Computed values

At the r²SCAN level, Ca7PbPt24O48 (space group Cmmm) shows a volume of 12.0 Å3/atom.